Computed values

Formula, Space group, System, Functional, Static ε_r, measured
ordered Hf0.5Zr0.5O2, "Pmn2_1, No. 31", uniaxially strained by -1.5% along [100], r²SCAN, 26.5, "Hf0.5Zr0.5O2 (alloy, Pca21): static permittivity 36 (10 nm film, 1 kHz, zero bias, oxygen-rich (10 s ozone dose), ferroelectric, small-signal capacitance)"
Ag2B2SeS3, "P1, No. 1", -, r²SCAN, 9.5, -
GaAlWO6, "P-31c, No. 163", -, r²SCAN, 31.8, -
CaCdZn2S4, "Amm2, No. 38", -, r2SCAN+D3(BJ)-ATM, 8.4, -